First-principles data

Compound, System, Functional, Cl-Li distance at the transition state (a bond that the reaction forms) [Å], Al-F distance at the transition state (a bond that the reaction forms) [Å], Al-Cl distance at the transition state (a bond that the reaction breaks) [Å], "F-Li distance at the transition state (a bond that the reaction breaks, shortest of 5) [Å]", "F-Li distance at the transition state (a bond that the reaction breaks, longest of 5) [Å]", Lower bound on the transition state's imaginary frequency [cm-1]
LiF(100), "ligand transfer F* + AlCl2(CH3) → Cl* + AlFCl(CH3), which hands Cl to a top Li atom (originally bonded to 5 F), surface area of 1.18 nm² per cell", r2SCAN+rVV10, 2.42, 1.81, 2.57, 1.81, 3.23, 48